Relaxed structures from a DFT study of a vacancy of As next to interstitial H in GaAs (F-43m)

They can include metastable forms, forms that only their symmetry keeps from distorting, and reference structures, such as a clean host or a free molecule. Many lattices were held, and may come from another functional. Learned potentials proposed many of the starting structures, and made any amorphous part.

A supercell with the defect (31 As, 32 Ga and 1 H atoms, charge +2), relaxed in r2SCAN:
64
Lattice="0 0 -11.3358 11.3362 0 0 0 -11.3362 0" pbc="T T T"
Ga 5.67 -11.334 -11.326
Ga 2.849 -8.52 -11.308
Ga 8.501 -8.504 -11.326
Ga 5.685 -5.683 -11.308
Ga 11.305 -5.641 -11.33
Ga 2.808 -2.802 -11.33
As 1.405 -9.929 -9.93
As 7.077 -9.91 -9.916
As 4.247 -7.081 -9.903
As 9.918 -7.081 -9.918
As 1.41 -4.244 -9.938
As 7.096 -4.239 -9.929
As 4.248 -1.415 -9.918
As 9.905 -1.403 -9.924
Ga 2.845 -11.313 -8.517
Ga 8.489 -11.322 -8.508
Ga 5.666 -8.498 -8.497
Ga 11.318 -8.514 -8.516
Ga 8.48 -5.678 -8.516
Ga 2.813 -5.648 -8.533
Ga 5.681 -2.816 -8.516
Ga 11.334 -2.831 -8.548
As 4.248 -9.909 -7.08
As 9.908 -9.913 -7.087
As 1.451 -7.092 -7.086
As 7.076 -7.081 -7.078
As 4.259 -4.286 -7.088
As 9.887 -4.196 -7.11
As 1.362 -1.384 -7.111
As 7.079 -1.405 -7.086
Ga 11.076 -5.886 -5.901
Ga 3.054 -2.573 -5.906
Ga 5.682 -11.311 -5.675
Ga 8.478 -8.516 -5.675
Ga 11.297 -11.323 -5.649
Ga 2.82 -8.533 -5.647
Ga 5.7 -5.653 -5.647
Ga 8.49 -2.792 -5.649
As 1.417 -9.944 -4.251
As 4.282 -7.115 -4.274
As 7.111 -4.25 -4.251
As 7.1 -9.934 -4.229
As 9.898 -7.105 -4.205
As 4.27 -1.396 -4.206
As 9.936 -1.432 -4.23
H 0.975 -3.812 -3.871
Ga 0.059 -2.895 -2.915
Ga 2.815 -11.327 -2.804
Ga 0.013 -8.542 -2.846
Ga 5.696 -8.531 -2.804
Ga 8.491 -5.65 -2.803
Ga 5.707 -2.848 -2.846
Ga 8.52 -0.018 -2.818
Ga 3.106 -5.939 -2.545
As 4.25 -9.925 -1.404
As 9.916 -9.914 -1.413
As 1.373 -7.111 -1.384
As 7.089 -7.086 -1.402
As 4.277 -4.207 -1.384
As 9.942 -4.232 -1.447
As 1.397 -1.441 -1.448
As 7.078 -1.414 -1.413
Ga 8.517 -2.821 -0.022
Ga 11.324 -0.016 -0.022

A supercell with the defect (31 As, 32 Ga and 1 H atoms, charge +2), relaxed in HSE06:
64
Lattice="0 0 -11.3358 11.3362 0 0 0 -11.3362 0" pbc="T T T"
Ga 5.671 -11.335 -11.326
Ga 2.847 -8.519 -11.306
Ga 8.501 -8.504 -11.326
Ga 5.685 -5.68 -11.306
Ga 11.304 -5.641 -11.331
Ga 2.806 -2.8 -11.332
As 1.405 -9.929 -9.93
As 7.079 -9.912 -9.917
As 4.247 -7.08 -9.904
As 9.918 -7.081 -9.918
As 1.411 -4.244 -9.94
As 7.096 -4.238 -9.93
As 4.247 -1.415 -9.918
As 9.906 -1.403 -9.922
Ga 2.843 -11.313 -8.518
Ga 8.49 -11.324 -8.505
Ga 5.668 -8.5 -8.499
Ga 11.32 -8.514 -8.516
Ga 8.48 -5.676 -8.518
Ga 2.813 -5.648 -8.534
Ga 0 -2.834 -8.549
Ga 5.68 -2.818 -8.517
As 4.248 -9.91 -7.082
As 9.907 -9.911 -7.086
As 1.451 -7.093 -7.087
As 7.076 -7.081 -7.081
As 4.259 -4.286 -7.087
As 9.884 -4.194 -7.112
As 1.36 -1.381 -7.113
As 7.076 -1.405 -7.086
Ga 11.063 -5.897 -5.911
Ga 3.063 -2.561 -5.912
Ga 5.681 -11.31 -5.673
Ga 8.476 -8.515 -5.673
Ga 11.295 -11.323 -5.649
Ga 2.821 -8.536 -5.647
Ga 5.701 -5.654 -5.647
Ga 8.489 -2.792 -5.649
As 1.417 -9.945 -4.251
As 4.283 -7.118 -4.275
As 7.111 -4.251 -4.251
As 7.1 -9.934 -4.229
As 9.895 -7.106 -4.202
As 4.272 -1.393 -4.201
As 9.934 -1.432 -4.232
H 0.98 -3.814 -3.873
Ga 0.059 -2.896 -2.919
Ga 2.814 -11.326 -2.799
Ga 0.014 -8.544 -2.845
Ga 5.697 -8.532 -2.804
Ga 8.491 -5.649 -2.799
Ga 5.71 -2.848 -2.845
Ga 8.52 -0.017 -2.819
Ga 3.113 -5.946 -2.539
As 4.25 -9.922 -1.402
As 9.916 -9.914 -1.412
As 1.373 -7.112 -1.383
As 7.087 -7.085 -1.402
As 4.277 -4.206 -1.383
As 9.943 -4.23 -1.447
As 1.394 -1.441 -1.449
As 7.08 -1.414 -1.413
Ga 8.518 -2.822 -0.021
Ga 11.324 -0.016 -0.021

A supercell with the defect (31 As, 32 Ga and 1 H atoms, charge +2), relaxed in PBEsol:
64
Lattice="0 0 -11.3358 11.3362 0 0 0 -11.3362 0" pbc="T T T"
Ga 2.849 -8.519 -11.305
Ga 8.502 -8.502 -11.324
Ga 5.684 -5.683 -11.305
Ga 11.304 -5.639 -11.333
Ga 2.805 -2.801 -11.333
Ga 5.669 0 -11.324
As 1.405 -9.93 -9.929
As 7.083 -9.917 -9.918
As 4.249 -7.083 -9.902
As 9.919 -7.08 -9.918
As 1.412 -4.246 -9.941
As 7.096 -4.239 -9.929
As 4.246 -1.417 -9.918
As 9.904 -1.402 -9.926
Ga -0.001 -2.833 -8.552
Ga 2.844 -11.317 -8.515
Ga 8.492 -11.326 -8.503
Ga 5.671 -8.504 -8.501
Ga 11.321 -8.509 -8.512
Ga 8.483 -5.678 -8.514
Ga 2.816 -5.65 -8.532
Ga 5.675 -2.819 -8.512
As 4.249 -9.911 -7.083
As 9.907 -9.909 -7.087
As 1.454 -7.091 -7.082
As 7.077 -7.083 -7.082
As 4.257 -4.289 -7.082
As 9.884 -4.189 -7.113
As 1.355 -1.381 -7.114
As 7.075 -1.405 -7.087
Ga 11.082 -5.872 -5.893
Ga 3.04 -2.577 -5.895
Ga 5.678 -11.313 -5.675
Ga 8.479 -8.511 -5.674
Ga 11.292 -11.322 -5.649
Ga 2.823 -8.536 -5.647
Ga 5.703 -5.656 -5.646
Ga 8.489 -2.789 -5.649
As 1.418 -9.948 -4.252
As 4.291 -7.124 -4.275
As 7.114 -4.252 -4.252
As 7.1 -9.934 -4.229
As 9.898 -7.105 -4.201
As 4.271 -1.395 -4.202
As 9.929 -1.426 -4.228
H 0.97 -3.806 -3.915
Ga 0.059 -2.893 -2.933
Ga 2.817 -11.327 -2.799
Ga 0.017 -8.544 -2.847
Ga 5.699 -8.534 -2.8
Ga 8.492 -5.652 -2.799
Ga 5.71 -2.85 -2.848
Ga 8.516 -0.014 -2.814
Ga 3.117 -5.951 -2.538
As 9.945 -4.226 -1.453
As 1.392 -1.444 -1.454
As 4.251 -9.924 -1.4
As 9.916 -9.91 -1.412
As 1.371 -7.115 -1.381
As 7.088 -7.085 -1.4
As 4.281 -4.205 -1.381
As 7.076 -1.414 -1.412
Ga 8.517 -2.82 -0.023
Ga 11.322 -0.015 -0.023

A supercell with the defect (31 As, 32 Ga and 1 H atoms, charge +2), relaxed in RPBE:
64
Lattice="0 0 -11.3358 11.3362 0 0 0 -11.3362 0" pbc="T T T"
Ga 2.842 -8.51 -11.313
Ga 8.503 -8.496 -11.32
Ga 5.675 -5.676 -11.313
Ga 11.298 -5.637 -11.333
Ga 2.803 -2.795 -11.334
Ga 5.663 0 -11.32
As 1.403 -9.933 -9.933
As 7.077 -9.911 -9.919
As 4.244 -7.079 -9.904
As 9.92 -7.073 -9.91
As 1.413 -4.247 -9.943
As 7.099 -4.238 -9.932
As 4.239 -1.418 -9.91
As 9.903 -1.401 -9.922
Ga 0 -2.833 -8.553
Ga 2.838 -11.318 -8.504
Ga 8.487 -11.32 -8.503
Ga 5.666 -8.5 -8.501
Ga 11.326 -8.504 -8.508
Ga 8.484 -5.672 -8.504
Ga 2.814 -5.648 -8.531
Ga 5.67 -2.824 -8.508
As 4.248 -9.91 -7.08
As 9.908 -9.906 -7.086
As 1.456 -7.08 -7.071
As 7.076 -7.082 -7.079
As 4.248 -4.291 -7.073
As 9.893 -4.185 -7.103
As 1.352 -1.39 -7.104
As 7.072 -1.405 -7.086
Ga 11.12 -5.832 -5.85
Ga 3.002 -2.616 -5.855
Ga 5.67 -11.318 -5.671
Ga 8.484 -8.504 -5.671
Ga 11.287 -11.325 -5.649
Ga 2.821 -8.534 -5.647
Ga 5.701 -5.655 -5.646
Ga 8.491 -2.784 -5.649
As 1.42 -9.952 -4.254
As 4.282 -7.116 -4.279
As 7.119 -4.254 -4.254
As 7.106 -9.94 -4.229
As 9.906 -7.096 -4.196
As 4.262 -1.404 -4.196
As 9.946 -1.444 -4.221
H 1.016 -3.856 -3.965
Ga 0.103 -2.939 -2.974
Ga 0.017 -8.547 -2.851
Ga 5.714 -2.85 -2.851
Ga 2.818 -11.327 -2.794
Ga 5.697 -8.531 -2.806
Ga 8.492 -5.653 -2.794
Ga 8.525 -0.023 -2.807
Ga 3.082 -5.916 -2.572
As 9.959 -4.224 -1.468
As 1.389 -1.458 -1.469
As 4.25 -9.92 -1.399
As 9.917 -9.908 -1.408
As 1.361 -7.104 -1.391
As 7.085 -7.085 -1.399
As 4.27 -4.194 -1.392
As 7.074 -1.415 -1.408
Ga 8.525 -2.819 -0.029
Ga 11.321 -0.024 -0.03
